DFT (PBE) predicts that Si4GeC3 (P-43m) has an atomic volume of 13 Å³ per atom.